amorphous Al2O3 with 7.2 F per nm², reaction Al(OCH3)* + F* + CH3OH(g) → Al(OCH3)2* + HF(g) at a top Al atom (originally bonded to 2 O and 2 F), 1.11 nm² cell | HSE06-D3(BJ)//r²SCAN+rVV10 (remark: not checked against measurements; one patch of a glass that a learned potential made; the surface is metastable, as it has a lower form) | reaction energy of the ligand's uptake: 0.49 eV
amorphous HfO$_2$ surface with an F coverage of 6.7 nm⁻², reaction Hf(acac)* + F* + Hacac(g) → Hf(acac)2* + HF(g) at a top Hf atom (originally bonded to 5 F and 1 O), 1.19 nm^2 surface supercell | rev-vdW-DF2//r²SCAN+rVV10 (remark: not checked against measurements; a state may be metastable; crowded by its periodic images; one patch of a glass that a learned potential made; the surface is metastable, as it has a lower form) | reaction energy of the ligand's uptake: 0.04 eV
HfF$_4$(100) slab, reaction Hf* + F* + C2H6(g) → Hf(C2H5)* + HF(g) at a top Hf atom (originally bonded to 6 F), 1.52 nm^2 surface supercell | ωB97M-V//r²SCAN+rVV10 (remark: not checked against measurements) | reaction energy of the ligand's uptake: 2.14 eV
MgCl2(10-14), reaction Mg* + Cl* + NH3(g) → Mg(NH2)* + HCl(g) at a top Mg atom (originally bonded to 5 Cl), 1.56 nm² cell | HSE06-D3(BJ)//r²SCAN+rVV10 (remark: not checked against measurements) | reaction energy of the ligand's uptake: 1.01 eV
HfF$_4$(100) slab, reaction HfI3* + F* + HI(g) → HfI4* + HF(g) at a top Hf atom (originally bonded to 6 F), 1.52 nm^2 surface supercell | ωB97M-V//r²SCAN+rVV10 (remark: not checked against measurements) | reaction energy of the ligand's uptake: 1.30 eV
α-AlF$_3$(01$\bar{1}$2) with a single AlF$_3$ ad-unit, reaction Al* + F* + SiH4(g) → AlH* + SiH3F(g) at the added Al atom (originally bonded to 5 F), 1.92 nm^2 surface supercell | RPBE//r²SCAN+rVV10 (remark: not checked against measurements) | reaction energy of the ligand's uptake: 0.51 eV
non-crystalline AlOF, reaction AlBr* + F* + SiBr4(g) → AlBr2* + SiFBr3(g) at a top Al atom (originally bonded to 4 F and 2 O), with surface reconstruction, 1.39 nm² surface cell | rev-vdW-DF2//r²SCAN+rVV10 (remark: not checked against measurements; a state may be metastable; one site of one small amorphous model) | reaction energy of the ligand's uptake: 0.05 eV
ZrF$_4$($\bar{1}$11) in the β phase, reaction Zr(HCOO)* + F* + HCOOH(g) → Zr(HCOO)2* + HF(g) at a top Zr atom (originally bonded to 6 F), 1.80 nm^2 surface supercell | rev-vdW-DF2//r²SCAN+rVV10 (remark: not checked against measurements) | reaction energy of the ligand's uptake: 0.13 eV